First-principles data

## Y2PdCu3Ga4 (space group No. 115)
PBEsol results
lowest zone-centre optic mode frequency (negative when imaginary): 72.39 cm^-1

## Al3S4 (space group No. 215)
MACE-MPA-0 (machine-learned potential) results
enthalpy of formation: -0.91 eV per atom